With GGA-PBEsol, we obtain for Ba3Pb3V4S16 (C2/m) a ΔEf of -0.99 eV/atom.
Calculations on MgO (Fm-3m) with LDA yield a ΔEf of -3.15 eV/atom. When it is measured, the formation enthalpy is -3.118 eV/atom.
Calculations on Sr2CdTeS6 (#87) with PET-OMat-S (machine-learned potential) yield a ΔEf of -0.77 eV/atom.
Calculations on Ga2Se2Te (#166) with LDA yield a ΔEf of -0.38 eV/atom.